Simulation summary

Calculations on a surface Hf atom (bonded to 5 F and O, and to O of the adsorbate; 0.8 Å below the adsorbate-free surface's top heavy atom) beside intact adsorbed acetylacetone (enol) on fluorinated m-HfO2(-111) slab with 18.3 F atoms per nm² of surface (adsorbed at an areal density of 0.76/nm²) with HSE06 ΔSCF on r2SCAN+rVV10 geometries (remark: its lab check passed, but had no case like this; the surface is metastable, as it has a lower form; a bond of the surface opens; less sure for a transition metal in a compound) yield a core-level Hf 4f7/2 binding-energy shift (relative to the substrate's own line) of 1.93 eV.